| crystal | symmetry | system | measured | functional | remark | valence band maximum below the vacuum level [eV] |
|---|---|---|---|---|---|---|
| (10-10)-oriented wurtzite InN surface | - | 15.3 Å slab | - | PBEsol+D3(BJ) | - | 5.17 |
| (10-10)-oriented ordered Cd<sub>0.5</sub>Zn<sub>0.5</sub>S surface | P6<sub>3</sub>mc | 6.9 Å slab | - | PBE | - | 5.79 |
| (11-20)-oriented GaScMgO<sub>4</sub> surface | R3m | 6.6 Å slab | - | revTPSS | - | 5.80 |
| In3GaN3As | P3m1 | (11-20) surface, 8.9 Å film | - | HSE06 | - | 4.43 |
| (001)-oriented alpha-cristobalite GeO<sub>2</sub> surface | P4<sub>1</sub>2<sub>1</sub>2 | 11.0 Å slab | - | HSE03 | - | 9.16 |
| (11-20)-oriented ordered Cd<sub>0.5</sub>Zn<sub>0.5</sub>Te surface | R3m | 4.5 Å slab | - | PW91 | - | 5.50 |
| (11-20)-oriented In<sub>4</sub>CdAs<sub>4</sub>S surface | R3m | 4.3 Å slab | - | r2SCAN+D3(BJ) | - | 5.42 |
| (11-20)-oriented Cd<sub>2</sub>PI surface | R3m | 8.7 Å slab | - | HSE06@PBE | - | 5.77 |
| rutile HfO2 | P42/mnm | (001) surface, 8.0 Å film | - | HSE06@PBE | - | 6.45 |
| (010)-oriented VTaO<sub>5</sub> surface | P2<sub>1</sub>/m | 9.3 Å slab | - | HSE06 | - | 7.39 |
| La2SO6 | C2/c | (001) surface, 4.0 Å film | - | PBE | - | 5.38 |
| (100)-oriented GaIn<sub>2</sub>P<sub>3</sub> surface | I-4m2 | 4.0 Å slab | - | PBEsol+D3(BJ) | - | 5.23 |
| chalcopyrite MgSiN2 | I-42d | (110) surface, 9.8 Å film | - | r2SCAN | - | 5.54 |
| YCl<sub>3</sub> | C2/m | 2D sheet, 2L | - | LDA | - | 8.50 |
| (11-20)-oriented InNaS<sub>2</sub> surface | R-3m | 5.7 Å slab | - | HSE06@PBE | - | 5.63 |
| ordered As<sub>2</sub>S<sub>1.5</sub>Se<sub>1.5</sub> | Cm | 2D sheet, 3L | - | PBE0@PBE | doubtful | 5.54 |
| PbI<sub>2</sub> | Cmce | 2D sheet, 4L | - | rSCAN | - | 6.43 |
| (11-20)-oriented β-NaS surface | P6<sub>3</sub>/mmc | 9.0 Å slab | - | HSE06@PBE | - | 4.74 |
| Li2ClF | P4/mmm | (110) surface, 7.2 Å film | - | HSE06@PBE | doubtful: the cells may differ in a second way, such as a distortion that only some of them made, so their differences needn't come from the stated change | 8.72 |
| (001)-oriented TlI surface | Fm-3m | 7.1 Å slab | TlI (Cmcm): ionisation energy = 5.6 eV (p-type) | HSE06 | - | 5.90 |
| Al<sub>3</sub>Ga<sub>2</sub>InTe<sub>6</sub> | - | 2D sheet | - | PBEsol+D3 | doubtful | 5.17 |
| (100)-oriented CuLaOSe surface | P4/nmm | 8.0 Å slab | - | PBEsol | - | 3.66 |
| TeO3 | R-3c | (11-20) surface, 12.6 Å film | - | PBE+D4 | - | 8.64 |
| (11-20)-oriented AlGa<sub>2</sub>As<sub>3</sub> surface | P3m1 | 10.1 Å slab | - | HSE06 | - | 5.51 |